Simulation summary

Within DD-PBE0 on HSE06 geometries, C on Al's site in wurtzite AlN in P63mc (charge +2, spin 1/2, about Cs symmetry, nucleus: Al with 4 N at 1.87 to 1.90 Å, 1.9 Å from the atom with the most spin) is found to have a ²⁷Al CQ of 5.43 MHz and a Voronoi spin population of the atom of 0.003 electrons. F(ads) on bare GaSb(110), atomic adsorption (0.63/nm² coverage) was studied in rev-vdW-DF2//r2SCAN+rVV10 (remark: the same calculation in r2SCAN+rVV10 missed its lab check; a self-trapped state could be lower; the gap nearly closes, so it's sensitive to the cell and method), where its adsorption energy (negative if bound) equals -4.26 eV and its E(adsorbate/surface) − E(surface) − ½E(F2) equals -3.08 eV. A C atom (bonded to H, 2 C and Hf; C-C 1.42 Å, C-Hf 2.50 Å; one of 4 alike) of gaseous methoxo(methyl)bis(methylcyclopentadienyl)hafnium (Hf(MeCp)2Me(OMe)) (free molecule) was studied in r2SCAN+rVV10, where its r(C-H) equals 1.08 angstrom. the reaction cyclo[CH2CH2CH2CH2CH2]* → cyclo[CH2CH2CH2CH2CH]* + H* on Si-terminated TiSi(210) (axes b < c < a) was studied in rev-vdW-DF2 (remark: not checked against measurements), where its ΔE_rxn (species adsorbed separately) equals 0.39 eV.